[LAK on r2SCAN geometries] amorphous InGaZnO4 of low density (5.24 g/cm³), Zn atom (bonded to 4 O at 1.94 to 2.06 Å) (the higher in coupling of 2 such), defect-free, quenched sample 4 (remark: such values missed their lab check; a learned potential made the glass): ⁶⁷Zn NMR quadrupolar coupling parameter C_Q = 23.3 MHz